* MgMn2WO6 (P21/c): r²SCAN+U mean Bader basin volume (Mg) 4.6 Å³, mean Bader basin volume (Mn) 10.0 Å³, mean Bader basin volume (W) 8.3 Å³, mean Bader basin volume (O) 12.4 Å³
* C18H10Cl2N2 (P21/c): hybrid DFT (HSE06) theoretical least direct gap 2.91 eV, theoretical band gap with spin-orbit coupling 2.86 eV
* CsLi2BS3 (Pnma): DFT (r2SCAN) quadrupole coupling size (Li) 0.096 MHz, highest NQR line (Li) 0.056 MHz, field gradient Vzz (B) 2.40 ×10²¹ V/m², field gradient's asymmetry (B) 0.13, quadrupole coupling size (B) 2.35 MHz, highest NQR line (B) 1.18 MHz
* CrFe2Ir (I-4m2): DFT (r2SCAN) states at the Fermi level 0.58 per eV per atom
* Hf2Mn3Co (R-3m): DFT (r2SCAN) bulk modulus 120 GPa
* Ti6Os7Al16 (Fm-3m): DFT (r2SCAN) electrons per atom (filled shells, Ti 3d) 2.9, band centre from the Fermi level (filled shells, Ti 3d) -1.63 eV, electrons per atom (filled shells, Os 5d) 7.4, band centre from the Fermi level (filled shells, Os 5d) -2.83 eV, electrons per atom (filled shells, Al 3p) 2.2, band centre from the Fermi level (filled shells, Al 3p) -3.88 eV
* ordered Hg0.5Cd0.5S (Pmn21): r²SCAN+rVV10 field gradient Vzz (Cd) 0.42 ×10²¹ V/m², field gradient's asymmetry (Cd) 0.91
* C8H12N2O6 (P21): r²SCAN+rVV10 formation energy -0.5 eV/atom
* Au2Sb3 (R-3m): r²SCAN+rVV10 (remark: metallic, and in good metals electrons carry most of the heat) bulk over shear modulus 2.93, longitudinal sound speed 3.24 km/s, transverse sound speed 1.57 km/s, mean sound speed 1.76 km/s, Debye temperature 182 K, minimum lattice thermal conductivity 0.43 W/(m K)
* Y2RuSn2 (Ibam): DFT (r2SCAN) states at the Fermi level per eV per atom of its element (Y 4d) 0.53, states at the Fermi level per eV per atom of its element (Ru 4d) 0.50, states at the Fermi level per eV per atom of its element (Sn 5s) 0.017, states at the Fermi level per eV per atom of its element (Sn 5p) 0.29
* Bi2ScRhO6 (P21/c): DFT (r2SCAN) electrons per atom (filled shells, Rh 4d) 7.3, band centre from the valence band top (filled shells, Rh 4d) -2.40 eV, electrons per atom (filled shells, O 2p) 5.0, band centre from the valence band top (filled shells, O 2p) -3.86 eV
* Pa2Os2In (P4/mbm): DFT (r2SCAN) states at the Fermi level 0.85 per eV per atom
* Ba2AuBi (Fm-3m): r²SCAN shifted to the HSE06 gap + spin-orbit coupling refractive index at long wavelengths 4.45, electronic permittivity 19.8, refractive index at 589 nm 3.38, onset of direct absorption at 1 per μm 0.85 eV, theoretical onset above band gap 0.29 eV, onset of direct absorption at 10 per μm 1.00 eV
* Sc2RuAl (P4/mmm): DFT (r2SCAN) states at the Fermi level per eV per atom of its element (Sc 3d) 0.41, states at the Fermi level per eV per atom of its element (Ru 4d) 0.26, states at the Fermi level per eV per atom of its element (Al 3p) 0.28
* ordered ZnSe0.25S0.75 (R3m): r²SCAN shifted to the HSE06 gap refractive index at long wavelengths 2.34, electronic permittivity 5.46, refractive index at 589 nm 2.45, birefringence at long wavelengths 0.002, birefringence at 589 nm 0.000, onset of direct absorption at 1 per μm 2.85 eV
* Ce6S5Cl (C2/m): DFT (r2SCAN) net magnetic moment 0.2 μB/atom